DFT results

r²SCAN gives ScCrC2 (P63/mmc) a bulk modulus K of 190 GPa.
r²SCAN+rVV10 predicts that PdP2S6 (C2, no. 5) has a bulk modulus K of 30 GPa.
r²SCAN+U+rVV10 predicts that NH4VO(PO4)·H2O (P2_1, no. 4) has a bulk modulus K of 21 GPa.
r²SCAN predicts that FeIr5Al4 (P4/mmm) has a bulk modulus K of 252 GPa.
r²SCAN+rVV10 predicts that CaNi (R-3m) has a bulk modulus K of 35 GPa.
r²SCAN gives TbMoO4F (P2_1/c, no. 14) a bulk modulus K of 92 GPa.
r²SCAN gives Sr2MnPt4Si3 (P-4m2) a bulk modulus K of 122 GPa.
r²SCAN+U gives Ca2TiTaO6 (P2_1/m, no. 11) a bulk modulus K of 170 GPa.